compound & theory & remark & E$_{elec}$(products) − E$_{elec}$(reactants) [eV] & thermodynamic driving force as ΔG of reaction at 200 °C, each gas at 1 bar [eV] & thermodynamic driving force as ΔG of reaction at 300 °C, each gas at 1 bar [eV] & thermodynamic driving force as ΔG of reaction at 400 °C, each gas at 1 bar [eV] \\
\hline
the reaction RuCl4(g) → Ru(s) + 2 Cl2(g) & r²SCAN+rVV10//rev-vdW-DF2 & this method missed its lab check, putting depositions too far uphill & 1.99 & 1.47 & 1.37 & 1.27 \\
reaction Mo(N(CH3)2)4(g) + 0.3429 CH3CH2I(g) + 4/5 H2(g) → Mo(s) + 24/7 HN(CH3)2(g) + 0.3429 CH2CHI(g) + 2/7 C2H6(g) + 4/7 HCN(g) & optB88-vdW//rev-vdW-DF2 & this method missed its lab check, putting depositions too far uphill & 0.14 & -1.73 & -2.13 & -2.52 \\
reaction Rh(CH2CHCHCH2)Cp(g) + 9 O2(g) → Rh(s) + 9 CO2(g) + 11/2 H2(g) & r²SCAN+rVV10//rev-vdW-DF2 & this method missed its lab check, putting depositions too far uphill & -35.91 & -38.86 & -39.34 & -39.83 \\